First-principles data

elemental silicon (Si) [Fd-3m, cubic], Ga dopant on the Si lattice site at the Shockley partial with 30° between its line and Burgers vector, Burgers vector 1/6⟨112⟩, line along ⟨110⟩, glide plane (111), core structure: glide set, with its core atoms paired along the line, one defect per 15.4 Å of line by dielectric-dependent r²SCAN hybrid on r²SCAN geometries (remark: the same calculation in r2SCAN missed its lab check) → segregation energy to the dislocation for charge state -1, sign chosen so that positive means attraction 0.25 eV